{"compound": "non-crystalline InGaZnO₄", "system": "O atom (bonded to 1 In, 1 Ga and 2 Zn; 3.16 Å from the defect) at an O vacancy holding one H (charge +1; as H on metal; the missing O was bonded to 1 In and 2 Zn; nearest metals Zn at 2.0 Å, In at 2.1 Å, Zn at 2.3 Å, Ga at 2.8 Å and Ga at 3.0 Å)", "method": "r2SCAN", "remark": "not checked against measurements; a learned potential made the glass; without the cell's charged background, about 0.2 eV higher per unit of positive charge; with the core hole its sign may differ", "initial-state contribution to the O 1s binding energy shift from the average over O atoms in the defect-free film [eV]": 0.79, "initial-state O 1s core-level binding energy shift relative to the same atom in the defect-free structure [eV]": 0.26}